With DFT-PBEsol, we obtain for Ruddlesden-Popper Sr3Ti2O7 ((001) film at -1% biaxial strain, space group I4/mmm) (remark: not checked against measurements) a lowest zone-centre optical mode frequency (24-atom cell, LO–TO splitting neglected) of 39 cm⁻¹ and an ω<sub>max</sub>(Γ) (optical modes, 24-atom cell, no LO-TO splitting) of 841 cm⁻¹.
With DFT (r2SCAN), we obtain for a Zn atom (bonded to 4 O; 3.18 Å from the defect) at an O vacancy holding one H (charge -1; as H on metal; the missing O was bonded to 1 Ga and 2 Zn; nearest metals Ga at 1.6 Å, Zn at 2.4 Å, Zn at 2.8 Å, Zn at 3.3 Å and Ga at 3.3 Å) in amorphous InGaZnO<sub>4</sub> with a low mass density of 5.53 g cm⁻³ (remark: such values missed their lab check; a learned potential made the glass; metals trap two of the electrons, and in HSE06 such forms are almost never as stable as charge +1) a nuclear quadrupole coupling constant C_Q of ⁶⁷Zn of -21.8 MHz and a η (EFG) of 0.20.
Calculations on barium-doped tetragonal HfO<sub>2</sub> (space group P42/nmc) with Ba on 3.12% of its cation sites and compensating vacancies on 1.56% of its O sites (in-plane lattice fixed to the polar phase's (001) plane at +2% biaxial strain, most stable orientation of this phase, one Hf<sub>31</sub>BaO<sub>63</sub> special quasirandom structure) with DFT-PBEsol (remark: not checked against measurements; the tetragonal cell is distorted, and is tetragonal only on average) yield an ε<sub>∞</sub> (mean) of 5.05.
With r²SCAN+rVV10, we obtain for an anatase cell of 8 TiO<sub>2</sub> units in which gallium replaces 2 of the titanium atoms and 1 oxygen atom is missing (lowest-energy config. found, stress = 0, SG C2/m) (remark: not checked against measurements; the anatase cell is probably only metastable) a ⟨Ga–X⟩ bond length of 1.904 Å, an effective CN of Ga atoms of 4.7, a ⟨Ti–X⟩ bond length of 1.919 Å and an effective CN of Ti atoms of 5.4.
With RPBE//r²SCAN+rVV10, we obtain for the reaction O-H* + Zr(NMe2)4 → O-Zr(NMe2)3* + HNMe2 (first ligand exchange) on hydroxylated α-Al<sub>2</sub>O<sub>3</sub>(0001) with 15.3 bridging OH/nm² (1.37 nm² slab cell) (remark: not checked against measurements; includes a rearrangement after desorption) a product desorption energy of -1.36 eV.
With LAK + Landauer transport, we obtain for F-decorated Σ11 (113)[1-10] STGB of FCC Rh (occupying Rh lattice sites, 1.19 solutes per nm²) (remark: the same calculation in r2SCAN missed its lab check on pure metals' clean boundaries; may not be converged) a segregation-induced change in GB specific resistance of 0.055 fΩ m², a resistance–area product (RA) of 0.241 fΩ m², a ⟨R⟩, average electron reflection probability of 36.4 % and a G/A (Landauer) of 1.513 ×10¹⁵ S/m².
With ωB97X-D3(BJ), we obtain for gaseous GaMe(OSiH3) (name: methyl(siloxo)gallium) a r(Ga-C) of 1.997 Å, a r(Ga-O) of 1.803 Å and a ∠C–Ga–O of 113 °.
With RPBE, we obtain for GaAs (space group #216) (stretched along [110], otherwise unconstrained) (remark: not checked against measurements) an ε<sub>eng</sub> at peak tensile stress of 25 %.
With DFT (LDA), we obtain for the perovskite modification of BaTiO<sub>3</sub> (coherently strained (001) film, biaxial ε<sub>∥</sub> = -2%, P4mm symmetry, referred to pseudocubic axes with b ≥ a) (remark: not checked against measurements) a unit-cell edge length a of 3.869 Å, a b lattice parameter of 3.869 Å, a lattice constant c of 4.057 Å, a cell volume per formula unit of 60.73 Å3 and an avg. ∠M–X–M (X = anion linking MX₆ octahedra) of 174.0 °.
With HSE06+rVV10 on r²SCAN+rVV10 geometries, we obtain for one K atom on free-standing monolayer h-BN with a divacancy (remark: not checked against measurements) a permeation barrier across the sheet, referenced to the landing site of 4.93 eV.
With r²SCAN+rVV10, we obtain for a freestanding (001)-oriented brookite (Pbca) TiO<sub>2</sub> film 6 cation layers thick (orientation given in the axes of a 9.2 × 5.4 × 5.1 Å cell, both faces clean) (remark: not checked against measurements) an average bond length d<sub>avg</sub> in cation layer 1 from the surface (mean of both sides of the slab) of 1.835 Å, an average bond length d<sub>avg</sub> in cation layer 2 from the surface (mean of both sides of the slab) of 1.915 Å and an average bond length d<sub>avg</sub> in cation layer 3 from the surface (mean of both sides of the slab) of 1.941 Å.
With HISS, we obtain for interstitial hydrogen near the interface of a HfO<sub>2</sub>/SiO<sub>2</sub> stack on Si<sub>0.75</sub>Ge<sub>0.25</sub>(001) strained to the Si lattice (defect 6.6 Å deep in Si<sub>0.75</sub>Ge<sub>0.25</sub> from interface 4, bottom (001) face adjoining SiO<sub>2</sub>, attached to 2 Si when its charge is +1 and 1 Si when it is -1) (remark: one site in one model; the same calculation in HSE06 missed its lab check) a Fermi level position above the Si<sub>0.75</sub>Ge<sub>0.25</sub> VBM where the stable charge state changes between +1 and -1 of 0.76 eV.
Calculations on LaNi<sub>2</sub>Si (space group #166) with RPBE (remark: not checked against measurements) yield an a-axis Drude plasma energy squared of 29.0 eV² and a ħ²ω_p² (Drude, E ∥ c) of 9.92 eV².
Calculations on L12 VIr<sub>3</sub> (at the r2SCAN equilibrium geometry) with hybrid DFT (HSE06) yield a product of bulk resistivity and electron mean free path, ρ₀λ, for constant mean free path of 11.4 ×10⁻¹⁶ Ω m².
With r²SCAN with half a core hole, we obtain for an O atom (neighbours Ga at 1.92 Å (which has 5 O), Ga at 1.95 Å (5 O), In at 2.11 Å (5 O)) in amorphous In-Ga oxide (In:Ga = 3:1) (defect-free, quenched sample 1, 1 eV broadening, energy scale calibrated to ZnO's measured peak) (remark: such values missed their lab check; a learned potential made the glass) an oxygen K-edge photoabsorption onset (defined by σ reaching 0.25 Mb) of 531.52 eV, an O K-edge absorption centroid position in the 528–548 eV window of 539.15 eV, a 1st peak energy in O K-XANES (of 3 peaks) of 534.5 eV, a hν at the 2nd of 3 O K-edge absorption maxima of 537.4 eV and an O K-edge absorption peak energy (3rd of 3 peaks) of 540.4 eV.
With transition-state theory on r²SCAN+rVV10, we obtain for the reaction [C2F3O2]* + Ru(EtCp)2 → EtCp* + [C2F3O2]Ru(EtCp) (Ru(EtCp)2 = bis(ethylcyclopentadienyl)ruthenium) at a full inhibitor layer of CF3COOH (bound by CF3COOH + OH* → C2O2F3* + H2O; 3.4 per nm²), less one molecule per cell, on a-SiO<sub>2</sub> (4.1 OH/nm²) (in-plane cell area 1.45 nm², pressure of the gas 10 Pa) (remark: not checked against measurements; a higher saddle may lie on the way; from a constrained structure, not a true saddle; one patch of a glass that a learned potential made; the by-product is still bonded; the separated products may be too high; the slab has a lower form; with estimated vibrations) a log10 of the net rate per site in s⁻¹ at 150 °C, ignoring competing reactions of -29.9, a log10 of the net rate per site in s⁻¹ at 250 °C, ignoring competing reactions of -23.6 and a log10 of the net rate per site in s⁻¹ at 350 °C, ignoring competing reactions of -19.3.